Compound	Symmetry	System	Method	Remark	Result
Ge	-	S_Ge-C_Ge complex, charge-state-specific ground-state geometry	DD-r²SCAN	-	lowest principal value of the elastic dipole (positive if it expands the crystal) (charge +1, Fermi level at the valence band top) -13.6 eV; middle principal value of the elastic dipole (positive if it expands the crystal) (charge +1, Fermi level at the valence band top) -13.6 eV; highest principal value of the elastic dipole (positive if it expands the crystal) (charge +1, Fermi level at the valence band top) 5.0 eV
bare NiAl (110) substrate	-	O atom (bonded to H and C, and to Al of the surface) of intact adsorbed phenol, surface coverage 1.08 nm⁻²	RPBE ΔSCF on r²SCAN+rVV10 geometries	its lab check passed, but had no case like this	core-level O 1s binding energy (from the Fermi level, calibrated to one measured line) 533.78 eV
α-quartz SiO2(0001) with 9.7 geminal silanols per nm², then modified (added HCl: 4.2 per nm²)	-	recoil ejection of Cl from the surface, kick along the outward normal to the Cl atom, which has no covalent bonds to the surface and lies 1.03 Å below the highest atom, 1.44 nm² cell at 0 K, one trajectory after a recoil of 2.07 eV, the departing fragment being the kicked atoms with any ligands that hung on them, less any that have broken away	r²SCAN molecular dynamics	may be off, as the trajectory didn't conserve energy well	force pulling the departing fragment back (at 155.8 fs) -0.31 eV/Å; force pulling the departing fragment back (at 193.09 fs) 0.36 eV/Å; force pulling the departing fragment back (at 243.39 fs) 0.62 eV/Å; force pulling the departing fragment back (at 294.81 fs) 0.83 eV/Å; force pulling the departing fragment back (at 342.34 fs) 0.59 eV/Å; force pulling the departing fragment back (at 394.16 fs) 1.01 eV/Å
one H2O molecule on free-standing monolayer h-BN with a triangular 16-atom hole (ten B and six N) whose 12 rim atoms are replaced by O	-	relaxed defect has out-of-plane asymmetry, one face labeled upper, at the transition state for passing through it	r²SCAN+rVV10	-	harmonic wavenumber of the guest with the sheet held still (highest mode) 3859 cm-1; harmonic wavenumber of the guest with the sheet held still (2nd highest mode) 3764 cm-1; harmonic wavenumber of the guest with the sheet held still (3rd highest mode) 1620 cm-1; harmonic wavenumber of the guest with the sheet held still (4th highest mode) 451 cm-1; harmonic wavenumber of the guest with the sheet held still (5th highest mode) 401 cm-1; harmonic wavenumber of the guest with the sheet held still (6th highest mode) 320 cm-1
non-crystalline In-Ga oxide of metal composition In:Ga = 1:2	-	O atom (neighbours Ga at 1.82 Å (which has 4 O), Ga at 2.07 Å (6 O), In at 2.12 Å (6 O)), defect-free quenched configuration #2, spectral broadening 1 eV, measured ZnO peak used as the energy calibration standard	LAK with a full core hole on r²SCAN geometries	not checked against measurements; a learned potential made the glass	peak cross-section of the O K-edge absorption (1st of 3 peaks) 0.85 Mb; peak cross-section of the O K-edge absorption (2nd of 3 peaks) 0.92 Mb; peak cross-section of the O K-edge absorption (3rd of 3 peaks) 0.80 Mb
rutile TiO2	P42/mnm	Tc on Ti's site, net spin 1 μB at charge +2 and 2 μB at charge +1	DD-r²SCAN + one-dimensional multiphonon theory with HSE06 coupling	depends on the cell's size; the host also self-traps holes; depends on where the coupling is taken; such values missed their lab check badly, and real capture can be far faster	direct multiphonon capture cross-section at 300 K (hole capture at charge +1) 3.8e-16 cm²
bare β-Si₃N₄ (0001) surface	-	surface Si atom (bonded to 3 N, and to Cl of the adsorbate; 0.3 Å below the adsorbate-free surface's top heavy atom; one of 3 alike) beside reacted Si2Cl6 (split into Cl4Si2 (on N and Si) and 2 × Cl (on Si)), surface coverage 0.67 nm⁻²	HSE06 ΔSCF on r²SCAN+rVV10 geometries	its lab check passed, but had no case like this; the surface is metastable, as it has a lower form; other products may be lower	core-level Si 2p3/2 binding energy (from the vacuum level of the adsorbate-free surface, calibrated to one measured line) 107.08 eV; core-level Si 2p3/2 binding-energy shift (relative to the substrate's own line) 0.27 eV
θ-CuAl₂ with Ge substituted on Cu sites at the (101)[010] symmetric tilt grain boundary	-	A = 0.92 nm² per solute	RPBE	not checked against measurements; a lower structure of the clean boundary exists	Rice-Wang change in the work of separation per solute atom (negative if embrittling) (solute at its most stable site on either fracture surface) -0.87 eV
one Y atom on free-standing graphene with a six-atom hole (one ring) whose 6 rim atoms each carry one F	-	-	RPBE on r²SCAN+rVV10 geometries	the same calculation in r2SCAN+rVV10 missed its lab check	energy relative to the free atom (at the transition state for passing through) -1.29 eV; energy relative to an adatom on the pristine sheet (at the transition state for passing through) -0.34 eV
ordered Hf₀.₅Zr₀.₅O₂	Pc	La_Hf, N↑ − N↓ equivalent to 1 μB at q = 0 and 0 μB at q = -1	DD-r²SCAN	the same atoms are lower as another defect; such barriers missed their lab check, and real ones can be far lower	classical capture barrier from the configuration-coordinate curves (electron capture at charge 0) 1.98 eV
AlN	-	Va_N-Li_Al complex, charge +2, spin 1/2, about Cs symmetry, nucleus: Li with 3 N at 1.86 to 2.20 Å, part of the defect, 2.2 Å from the atom with the most spin	HSE06 hybrid DFT	-	isotropic ⁷Li hyperfine coupling a -11.7 MHz; axial ⁷Li hyperfine coupling b (A∥ = a + 2b) 3.51 MHz; quadrupole coupling eQVzz/h of ⁷Li 0.53 MHz; field-gradient asymmetry η 0.49; net spin on the atom (in its Voronoi cell) 0.032 electrons; net s spin on the atom (in its PAW sphere) -0.001 electrons
transformation of SiF₃(Si(GeH₃)₂(SiH₃)) into SiF₄ and SiH(GeH₃)₂(SiH₃) by reaction with HF under aqueous conditions	-	un-ionized molecules at 1 M in pure water, without explicit solvation	PBE0-D3(BJ)/SMD//B3LYP-D4	checked against only a few measurements; the continuum hydrates HF too weakly	Gibbs energy of reaction at 25 °C -97.6 kJ/mol
Pt(CH₃)₂(CO)₂ adsorbed on a PtSi(011) slab (axes b < a < c), Si-terminated and precovered with 2.5 H per nm²	-	surface cell area 1.58 nm²	optB88-vdW//rev-vdW-DF2	the same calculation in rev-vdW-DF2 missed its lab check on clean surfaces; it may split as it lands	adsorption energy (negative if bound) -1.42 eV; change in adsorption energy from the clean surface (positive if weaker) 0.01 eV
C on N's site with added H near the interface of Al2O3 on GaN(0001)	-	6.1 Å into the GaN from interface 2, the N face, (000-1), of GaN against Al2O3	TASK	one site in one model; one charge is only metastable; the passivant doesn't stay bonded at the defect; the same calculation in HSE06 missed its lab check	transition level above valence band of GaN (+1/0) -0.78 eV
4H-SiC	-	Hᵢ-P_C complex, C_h site, net magnetic moment 0 μB at q = +2 and 1 μB at q = +1, not the lowest-energy form but a metastable one at q = +2	DD-r²SCAN	one charge is never the lowest (negative U); the pair isn't bound at some charges; one vibration describes it poorly; such barriers missed their lab check, and real ones can be far lower	classical capture barrier from the configuration-coordinate curves (hole capture at charge +1) 0.00 eV
zinc-blende ZnSe	F-43m	vacancy of Zn, in its lowest form at each charge	HSE06 hybrid DFT	not checked against measurements	change in formation energy at a hydrostatic volume change of -1.5% (charge 0) 0 meV; change in formation energy at a hydrostatic volume change of +1.5% (charge 0) -16 meV; change in formation energy at -2% biaxial strain in the (001) plane in the most favourable orientation (charge 0) -156 meV; change in formation energy at +2% biaxial strain in the (001) plane in the most favourable orientation (charge 0) -99 meV; change in formation energy at -1% strain under uniaxial stress along [110] in the most favourable orientation (charge 0) -60 meV; change in formation energy at +1% strain under uniaxial stress along [110] in the most favourable orientation (charge 0) -23 meV
WSi₂	I4/mmm	bound N–vacancy pair, with the vacancy on the Si site,, nitrogen with 1 Si and 4 W in its coordination shell	r2SCAN meta-GGA	not checked against measurements	binding energy of interstitial N to the vacancy (positive if they attract, without zero-point energy) 1.80 eV; binding energy of interstitial N to the vacancy (positive if they attract, with zero-point energy) 1.84 eV
non-crystalline In-Zn oxide of metal composition In:Zn = 2:1	-	In atom (with a share of the trapped electrons; neighbours O at 2.13, 2.18 and 2.23 Å; H at 2.41 Å; nearest metal Zn at 2.83 Å; 1.41 Å from the defect) at an O vacancy with one H 2.8 Å away (charge -1; as H on metal; the missing O was bonded to 3 In; the metals nearest to the vacant site are In at 1.4 Å, Zn at 2.0 Å, Zn at 2.4 Å, In at 2.5 Å and Zn at 3.2 Å)	HSE06 on r²SCAN geometries	such values missed their lab check, which had only other elements; a learned potential made the glass; the structure isn't a minimum in HSE06; it may ionize in a larger cell; metals trap two of the electrons, and in HSE06 such forms are almost never as stable as charge +1	quadrupole coupling C_Q of ¹¹⁵In -322 MHz; field-gradient asymmetry η 0.51
amorphous organosilica (SiCOH) with a quarter of its siloxane linkages replaced by Si-CH₂-Si (represented by Si₃₂C₁₆O₄₈H₃₂)	-	reaction Si-C + H2S → Si-SH + H-C of one molecule with one Si-C bond, in the reacted structure, from one site chosen for its low-lying saddle point, scissile bond 1.85 Å, target Si with a first shell of 2 O and 2 C, leaving C with 2 H and 2 Si at 106°, 111° and 114° to the scissile bond	r²SCAN+rVV10	the glass is a bond-switching model	Bader charge of the attacked Si 3.01 e; Bader charge of the leaving C -0.84 e; Bader charge of the molecule's S -0.69 e; Bader charge of the transferred H 0.05 e
Mo(CH₂CHCHCH₂)₃* → Mo(CH₂CHCHCH₂)₂* + CH₂CHCHCH₂* on Mo(110) with 1.7 CH₂CHCHCH₂/nm² preadsorbed	-	surface cell area 1.75 nm²	rev-vdW-DF2	this method missed its lab check on clean surfaces' barriers; the barrier may be far too high, as the path may not begin at the reactant's lowest pose; a lower path, on which other bonds change too, may exist; any barrier to entering the layer is left out; only an estimate, as no saddle converged	energy of the transition state relative to the gas-phase reactant -1.34 eV
ZnGaInO₄	P2/m	Va_Zn-N_O complex, ordered cations, at the O site with nearest neighbours 2 Ga + 2 Zn (d_avg = 1.99 Å), spin moment 2 μB in the +1 charge state and 1 μB in the 0 charge state	HISS	one charge is never the lowest (negative U); such values missed their lab check	emission width at 0 K (hole capture at charge 0) 0.57 eV
polar orthorhombic (Pca21) ZrO₂ with 12.5% Ce on the cation sites, the dopants filling adjacent cation planes in turn, normal to the a axis	-	zero external stress, Zr₂₈Ce₄O₆₄ periodic cell, one domain, index 1 for the long axis and 3 for the polar axis, pointing along P relative to fluorite	HSE06 hybrid DFT	not checked against measurements	elastic constant C44 85 GPa; elastic constant C55 74 GPa; elastic constant C66 108 GPa
product complex of the vapor-phase ligand redistribution MoO₂(C₂H₅)Cl + Zn(C₂H₅)₂ → MoO₂(C₂H₅)₂ + Zn(C₂H₅)Cl	-	singlet spin state	ωB97X-V	-	Zn-Cl distance (bond that the reaction forms) 2.29 Å; Zn-Cl Mayer bond order (bond that the reaction forms) 0.58
clean Ta(110) surface	-	B atom (in BCl; bonded to Cl, and to 4 Ta of the surface) of reacted BCl3 (split into BCl (on Ta) and 2 × Cl (on Ta)), surface coverage 0.81 nm⁻²	r²SCAN ΔSCF on r²SCAN+rVV10 geometries	its lab check passed, but had no case like this; other products may be lower	core-level B 1s binding energy (from the Fermi level, calibrated to one measured line) 188.00 eV